* AgV<sub>2</sub>O<sub>6</sub> (110) (space group P-1, #2), 9.9 Å film: DFT-r2SCAN electron affinity 6.5 eV